DFT results

When the reaction SiI2OCH(CH2N(CH3)2)(CH3)* ⟶ dmap* + SiI2* on a NiSi(010) slab terminated by Ni and Si (cell axes ordered b < a < c) (dmap: 1-dimethylamino-2-propoxide) is calculated with rev-vdW-DF2 (remark: the surface itself rearranges), the O-Si distance in the transition state (breaking bond) is 2.92 Å, the magnitude of the transition state's imaginary frequency (rigid slab) is 27 cm-1, the net Bader charge on the adsorbate in the transition state is -0.78 e and the zero-point correction to the forward barrier is 0.00 eV.